When Zn2Al2S2Se3 (space group P-3m1) is calculated with rev-vdW-DF2, the stiffness matrix element C33 is 57.77 GPa, the stiffness matrix element C44 is 13.11 GPa and the Poisson's ratio (Voigt–Reuss–Hill average) is 0.273. When YHf3N4 (space group P63/mmc) is calculated with PBEsol, the stiffness matrix element C33 is 448.1 GPa, the stiffness matrix element C44 is 175.1 GPa, the Poisson's ratio (Voigt–Reuss–Hill average) is 0.231, the polycrystalline P-wave velocity is 6.277 km/s, the isotropic aggregate VS is 3.714 km/s and the Debye temperature from elastic wave velocities is 535.0 K. We ran r²SCAN on Al3CoNi (space group P3m1) and found that its stiffness matrix element C33 is 312.9 GPa, its stiffness matrix element C44 is 94.05 GPa, its Poisson's ratio (Voigt–Reuss–Hill average) is 0.240, its polycrystalline P-wave velocity is 7.460 km/s, its isotropic aggregate VS is 4.362 km/s and its Debye temperature from elastic wave velocities is 605.9 K. We ran PBEsol on Ti2Rh2Co2ZnAl (space group P-4m2) and found that its stiffness matrix element C33 is 245.3 GPa, its stiffness matrix element C44 is 109.5 GPa, its Poisson's ratio (Voigt–Reuss–Hill average) is 0.359, its polycrystalline P-wave velocity is 5.956 km/s, its isotropic aggregate VS is 2.797 km/s and its Debye temperature from elastic wave velocities is 400.4 K. When Na4WO5 (space group I4) is calculated with HSE06, the stiffness matrix element C33 is 40.42 GPa, the stiffness matrix element C44 is 40.82 GPa, the Poisson's ratio (Voigt–Reuss–Hill average) is 0.252, the polycrystalline P-wave velocity is 4.114 km/s, the isotropic aggregate VS is 2.370 km/s and the Debye temperature from elastic wave velocities is 335.2 K. When Sc4CoPd2Zn (space group R-3m) is calculated with r²SCAN, the stiffness matrix element C33 is 166.8 GPa, the stiffness matrix element C44 is 45.63 GPa, the Poisson's ratio (Voigt–Reuss–Hill average) is 0.326, the polycrystalline P-wave velocity is 5.211 km/s, the isotropic aggregate VS is 2.647 km/s and the Debye temperature from elastic wave velocities is 341.4 K. We ran r²SCAN on Sc4PtNi2Sn (space group R-3m) and found that its stiffness matrix element C33 is 174.0 GPa, its stiffness matrix element C44 is 31.28 GPa, its Poisson's ratio (Voigt–Reuss–Hill average) is 0.375, its polycrystalline P-wave velocity is 4.646 km/s, its isotropic aggregate VS is 2.078 km/s and its Debye temperature from elastic wave velocities is 266.9 K. When Mn3PtN (space group P-4m2) is calculated with LDA, the stiffness matrix element C33 is 367.4 GPa, the stiffness matrix element C44 is 110.1 GPa, the maximum site-projected spin moment is 1.950 Bohr magnetons, the magnetocrystalline anisotropy energy (positive for an easy axis) is -0.155 meV/atom, the MAE per unit volume (positive for easy-axis anisotropy) is -2.340 MJ/m³ and the local orbital moment on the most magnetic species is 0.036 Bohr magnetons. When MgBi2O6 (space group P-31m) is calculated with HSE06, the stiffness matrix element C33 is 121.1 GPa, the stiffness matrix element C44 is 47.78 GPa, the Poisson's ratio (Voigt–Reuss–Hill average) is 0.299, the polycrystalline P-wave velocity is 4.770 km/s, the isotropic aggregate VS is 2.553 km/s and the Debye temperature from elastic wave velocities is 362.6 K. We ran PBEsol on Zn2TiSe4 (space group I-42m) and found that its stiffness matrix element C33 is 48.93 GPa, its stiffness matrix element C44 is 19.23 GPa, its Poisson's ratio (Voigt–Reuss–Hill average) is 0.290, its polycrystalline P-wave velocity is 3.381 km/s, its isotropic aggregate VS is 1.837 km/s and its Debye temperature from elastic wave velocities is 211.2 K. We ran r²SCAN on Ta3Ti3In2 (space group I4mm) and found that its stiffness matrix element C33 is 182.4 GPa, its stiffness matrix element C44 is 94.11 GPa, its Poisson's ratio (Voigt–Reuss–Hill average) is 0.285, its polycrystalline P-wave velocity is 4.686 km/s, its isotropic aggregate VS is 2.567 km/s and its Debye temperature from elastic wave velocities is 322.8 K. When Nb5RuGe2 (space group P-4m2) is calculated with PBEsol, the stiffness matrix element C33 is 413.8 GPa, the stiffness matrix element C44 is 90.45 GPa, the Poisson's ratio (Voigt–Reuss–Hill average) is 0.283, the polycrystalline P-wave velocity is 6.120 km/s, the isotropic aggregate VS is 3.368 km/s and the Debye temperature from elastic wave velocities is 443.7 K.